Calculated properties

At the r²SCAN+rVV10 level, the reaction Si-O + NH3 → Si-NH2 + H-O of one molecule with one Si-O bond in a-Si4O5N2 (transition state for one representative 1.61 Å bond, attacked Si coordinated to 3 O and 1 N, leaving O coordinated to 2 Si at 149° to that bond) (remark: a learned potential made the glass) shows an imaginary wavenumber with the rest of the glass held still of 423 cm-1, a distance from the attacked Si to the leaving O of 2.03 Å, a distance from the attacked Si to the molecule's N of 1.83 Å, a distance from the molecule's N to the transferred H of 1.75 Å and a distance from the leaving O to the transferred H of 1.00 Å. According to DFT-HSE06, AgBa in #62 (r2SCAN-relaxed structure, b < c < a) has a ballistic conductance per area (across the (111) plane) of 0.281 ×10¹⁵ S/m². At the DFT-r2SCAN level, the contact between the (110) face of body-centered cubic tungsten and the (0001) face of VSi2 in the C40 structure (written bottom/top, 10:4 surface unit cells matched, mismatch strain up to 0.5%, each crystal twisted by 4° from the previous one (close-packed rows)) (remark: an idealized interface) shows a net Bader charge per area of the lower W of 0.6 e/nm² and a net Bader charge per area of the upper VSi2 of -0.6 e/nm². At the LAK ΔSCF on r²SCAN geometries level, an O atom (neighbours Zn at 1.93 Å (which has 4 O), Zn at 1.96 Å (4 O), In at 2.05 Å (6 O); 2.9 Å from the defect) at interstitial H (charge -1; as H on metal; nearest metals In at 1.8 Å, Ga at 2.7 Å, In at 2.9 Å, Ga at 3.3 Å and Ga at 3.7 Å) in non-crystalline In–Ga–Zn oxide with [In]:[Ga]:[Zn] = 2:2:1 (remark: not checked against measurements; a learned potential made the glass; usually not the lowest form at this charge; includes a lasting rearrangement of the glass; without the cell's charged background, about 0.2 eV higher per unit of positive charge) shows a core-level O 1s binding-energy shift (relative to its element's mean in the defect-free film) of -0.74 eV. At the ωB97M-V//ωB97X-D3(BJ) level, the gas-phase dissociative ionization e⁻ + GeMeI3 → GeI3⁺ + CH3 + 2 e⁻ (remark: not checked against measurements) shows a thermochemical threshold energy at 0 K of 10.63 eV. According to DFT-HSE06, O vacancy with added F near the amorphous HfO2/amorphous In3GaZn2O8 interface (d_int = 2.9 Å (in a-In3GaZn2O8, from interface #1)) (remark: one site in one model; not checked against measurements) has a binding energy (positive if bound) relative to a free F atom (charge +1 before and after) of 5.33 eV. At the RPBE on rescaled r²SCAN geometries level, a freestanding 3.05 nm thick membrane with (110) surface orientation, made of Nb in #229 (number of atomic layers: 13, T: 300 K, transport axis: [1-1-1]) (remark: not checked against measurements) shows a ballistic conductance per width (Fermi level shifted by -0.2 eV) of 62.3 G₀/nm, a ballistic conductance per width (Fermi level shifted by -0.1 eV) of 62.2 G₀/nm, a ballistic conductance per width (Fermi level shifted by +0.1 eV) of 54.0 G₀/nm and a ballistic conductance per width (Fermi level shifted by +0.2 eV) of 50.0 G₀/nm. At the ωB97X-D3(BJ) level, gaseous CF2ICF2I⁺ (doublet, rearranged, cation of: tetrafluoro-1,2-diiodoethane) shows a Hirshfeld charge on each I atom of 0.40 e, a Hirshfeld charge on each C atom of 0.12 e, a Hirshfeld charge on each F atom of -0.02 e, a Hirshfeld spin population on each I atom of 0.50, a Hirshfeld spin population on each C atom of 0.00 and a Hirshfeld spin population on each F atom of 0.00.